r2SCAN+rVV10 gives Ni3Si4 (R-3m) a density of states within about 0.2 eV of the Fermi energy of 0.299 states/eV per atom.
r²SCAN gives Zr6RuTe2 (P-62m) a theoretical VBM–CBM gap of 0.0 eV.
HSE gives Th2Pd2In(100) (P4/mbm) (15.6 Å film) a theoretical VBM–CBM gap of 0.0 eV.
HSE gives Zr2N(101) (I41/amd) (8.1 Å film) a theoretical VBM–CBM gap of 0.0 eV.
LDA gives a neutral sulfur antisite on the selenium site (site 3 of 4) in In5Ga3Se4S4 (P1) (32-atom cell, from the pure elements) (remark: doubtful: it includes the strain energy of another functional's geometry) a formation enthalpy of -0.3 eV.
Stillinger-Weber (force field) predicts that Cd3HgSe4(010) (Pmc21) (14.9 Å film) has a γ_surf of 0.6 J m⁻².
HSE gives a substitutional lithium impurity at the magnesium site in MgCuIn4 (I4/mcm) (1 in 4) a substitution energy of -0.4 eV.
r²SCAN gives SrYZn2Ga2(11-20) (P-3m1) (6.7 Å film) a density of states within about 0.2 eV of the Fermi energy of 0.786 states/eV per atom.
GGA-PBEsol predicts that KGaSe2 (C2/c) has a transverse wave speed cT in a polycrystalline solid of 1.497 km/s and a Debye temperature (elastic) of 161.1 K.
PET-OMat-S (machine-learned potential) predicts that a neutral sulfur-site vacancy (site 4 of 10) in Hf3ZrTaS10 (P3m1) (45-atom cell, from the pure elements) (remark: doubtful: it includes the strain energy of another functional's geometry) has a formation enthalpy of 2.3 eV.
r²SCAN predicts that V5MnRu6 (Cmmm) (remark: not the ground state) has a density of states within about 0.4 eV of the Fermi energy of 0.876 states/eV per atom, a spin polarization P close to the Fermi level of 40.73 % and a largest single-site spin moment (m_max) of 3.724 μ_B.
r2SCAN+D3(BJ) gives a neutral zirconium antisite on the vanadium site in ZrVRh6 (P4/mmm) (32-atom cell, from the pure elements) a formation enthalpy of -1.1 eV.
LDA predicts that Zn6S5Se(10-10) (P31m) (11.4 Å film) has an E_vac − E_CBM of 3.9 eV.
GGA-PBEsol predicts that Ta3NbC(110) (C2/m) (6.3 Å film) has a γ_surf of 3.4 J m⁻².
r²SCAN gives the (10-10) surface of Na3Sr3Sb2Bi (P-62m) (7.1 Å film) a valence band maximum below the vacuum level of 3.1 eV.
r²SCAN predicts that a substitutional cadmium impurity at the manganese site (next to 4 Br and 2 S) in MnBiS2Br (C2/m) (1 in 6) (remark: not the ground state) has an a of 12.74 angstrom, a unit cell dimension b of 3.952 angstrom, a c-axis length of 9.576 angstrom, a ⟨dNN⟩ (dopant site, 6-fold coordination) of 2.736 angstrom and a relative change in volume per atom of 1.012 %.